Formula; System; Functional; Remark; Result
thermal NiAl ALD with the Ni(CH2CHCH2)2–Al(N(CH3)2)3–H2 pulse sequence on the Al-terminated NiAl(100) starting surface; doses: 10 Pa for 2 s then 100 Pa for 10 s then 100 Pa for 10 s, with 5 s purges; a mean-field microkinetic model on RPBE//rev-vdW-DF2 (worse than guessing on published processes); "this model missed its lab check; growth from the precursor alone may be false; the model has no sink for the precursor's carbon, so any that stays limits growth; no growth of NiAl, with solid C favoured; that may be false, as this functional puts deposition too far uphill"; "net Al loading per cycle at T = 200 °C 0.00 atoms/nm²; net Ni loading per cycle at T = 200 °C 0.00 atoms/nm²; net Al loading per cycle at T = 300 °C 0.0061 atoms/nm²; net Ni loading per cycle at T = 300 °C 0.0060 atoms/nm²"
thermal ALD of Ni2Al3 on Al-terminated Ni2Al3(10-11) from Ni(CH2CHCH2)Cp, then AlH3(N(CH3)3); doses: 10 Pa for 2 s then 100 Pa for 10 s, with 5 s purges; a mean-field microkinetic model on optB88-vdW//rev-vdW-DF2 (worse than guessing on published processes); "this model missed its lab check; growth from the precursor alone may be false; the model has no sink for the precursor's carbon, so any that stays limits growth; some by-products' volatility is assumed; the cycles deposit an excess of the co-reactant's metal, with solid Al4C3 favoured; the co-reactant alone keeps depositing its own metal"; "net Al loading per cycle at T = 100 °C 2100 atoms/nm²; net Ni loading per cycle at T = 100 °C 0.00 atoms/nm²; net Al loading per cycle at T = 300 °C 4.9e+06 atoms/nm²; net Ni loading per cycle at T = 300 °C 0.022 atoms/nm²"
thermal ALD of RuAl on Al-terminated RuAl(100) from RuH2(PF3)4, then Al(CH3)3; doses: 10 Pa for 2 s then 100 Pa for 10 s, with 5 s purges; a mean-field microkinetic model on rev-vdW-DF2 (worse than guessing on published processes); "this model missed its lab check; growth from the precursor alone may be false; no growth of RuAl, with solid AlP favoured; that may be false, as this functional puts deposition too far uphill"; "net Al loading per cycle at T = 300 °C 0.044 atoms/nm²; net Ru loading per cycle at T = 300 °C 0.013 atoms/nm²"
thermal (non-plasma) ALD of ZrAl3 on Al-terminated ZrAl3(110) with the D0₂₃ structure, using ZrBr4, AlCl3 and H2 in sequence; doses: 10 Pa for 2 s then 100 Pa for 10 s then 100 Pa for 10 s, with 5 s purges; a mean-field microkinetic model on RPBE//rev-vdW-DF2 (worse than guessing on published processes); "this model missed its lab check; no growth of ZrAl3; that may be false, as this functional puts deposition too far uphill"; "net Al loading per cycle at T = 200 °C -0.014 atoms/nm²; net Zr loading per cycle at T = 200 °C 0.00 atoms/nm²"
thermal ALD of CuAl2 on Al-terminated θ-CuAl2(001) from Cu(hfac)(cod), then AlH(CH3)2; doses: 10 Pa for 2 s then 100 Pa for 10 s, with 5 s purges, cod: 1,5-cyclooctadiene, hfac: hexafluoroacetylacetonate; a mean-field microkinetic model on r²SCAN+rVV10//rev-vdW-DF2 (worse than guessing on published processes); "this model missed its lab check; the precursor already loosens a ligand as it lands; the model has no sink for the precursor's carbon, so any that stays limits growth; some by-products' volatility is assumed; saturation is unsure, as dense layers rebuild the surface; no growth of CuAl2, with solid Al2O3 favoured; that may be false, as this functional puts deposition too far uphill; the co-reactant alone keeps depositing its own metal"; "net Al loading per cycle at T = 100 °C 0.00 atoms/nm²; net Cu loading per cycle at T = 100 °C 0.00 atoms/nm²"
thermal ALD of CuAl on Al/Cu-terminated η2-CuAl(001) (axes b < c < a) from Cu(hfac)(cod), then Al(CH3)2Cl, then H2; doses: 10 Pa for 2 s then 100 Pa for 10 s then 100 Pa for 10 s, with 5 s purges, cod: 1,5-cyclooctadiene, hfac: hexafluoroacetylacetonate; a mean-field microkinetic model on optB88-vdW//rev-vdW-DF2 (worse than guessing on published processes); "this model missed its lab check; the precursor already loosens a ligand as it lands; the model has no sink for the precursor's carbon, so any that stays limits growth; saturation is unsure, as dense layers rebuild the surface; no growth of CuAl, with solid Al2O3 favoured; that may be false, as this functional puts deposition too far uphill; not yet steady"; "net Al loading per cycle at T = 400 °C 0.0062 atoms/nm²; net Cu loading per cycle at T = 400 °C 0.013 atoms/nm²"